DFT results

Ba4RhP in C2/m, (001) in-plane biaxial strain of -0.8% by DFT (r2SCAN) → computed electronic band gap 0.00 eV
Ta3TiMo2Pt2 in I4mm by DFT (r2SCAN) → computed electronic band gap 0.00 eV
ScCo2Ga2 in I4/mmm, lattice fixed to that of YCo2Ga2 by hybrid DFT (HSE06) → computed electronic band gap 0.00 eV
Ti3SiC in Pm-3m by PBEsol+DMFT → computed electronic band gap 0.00 eV